Simulation summary

LDA on PBEsol geometries gives Y lattice sites left vacant at random in YAl3 (space group P63/mmc, no. 194) (6.2 defects per 100 lattice sites, i.e. 25% of the Y sublattice) (remark: a cell changed shape, which a film might not allow) a density of states at the Fermi level of 0.36 states/(eV atom). LDA on PBEsol geometries gives Rh randomly substituted for Ru in RuAl (ruthenium aluminide) (space group Pm-3m, no. 221) (6.1 defects per 100 lattice sites, i.e. 12% of the Ru sublattice) a density of states at the Fermi level of 0.74 states/(eV atom). r2SCAN predicts that a freestanding [111]-oriented nanowire, 0.61 nm in diameter, of HfN (hafnium mononitride) (space group Fm-3m, no. 225) (Hf10N10 per period, 20 atoms in total) (remark: partly reconstructed from the ideal cut; magnetic here, unlike the bulk, perhaps spuriously; another spin state competes) has a density of states at the Fermi level (broadened, with the Fermi level inside its gap) of 0.0039 states/(eV atom). PBEsol gives randomly placed Al vacancies in PtAl2 (space group Fm-3m) (5.8 per 100 lattice sites, or 9% of the Al sites) (remark: the lattice partly rebuilt itself on relaxing; a cell changed shape, which a film might not allow) a density of states at the Fermi level of 0.37 states/(eV atom). r2SCAN gives a free-standing (110) nanofilm (thickness 1.13 nm) of CoSi2 (cobalt disilicide) (space group Fm-3m, no. 225) (thickness: 6 atomic layers, adsorbate: Cl (ordered, top side only), coverage: 5 atoms/nm²) a density of states at the Fermi level (per atom of the conductor) of 0.341 states/(eV atom). LDA on PBEsol geometries gives non-crystalline Ni72Al18C10 (quenched melt, initial moments set parallel) (remark: some light atoms bonded to each other; a learned potential made the glass) a density of states at the Fermi level of 0.70 states/(eV atom). r2SCAN predicts that a free-standing 0.78 nm diameter [10-10] nanowire of Ti (space group P63/mmc) (14 atoms per repeat) (remark: partly reconstructed from the ideal cut; a lower magnetic state may have been missed; magnetic here, unlike the bulk, perhaps spuriously; functionals differ widely on its moments) has a density of states at the Fermi level of 0.891 states/(eV atom). r2SCAN predicts that a free-standing (0001) nanofilm (thickness 2 nm) of Al3Cu2 (space group P-3m1, no. 164) (20 atomic layers, Al termination top and bottom, bulk-truncated d_12(Al–Cu) = 0.95 Å) (remark: magnetic here, unlike the bulk, perhaps spuriously; another spin state competes) has a density of states at the Fermi level of 0.254 states/(eV atom).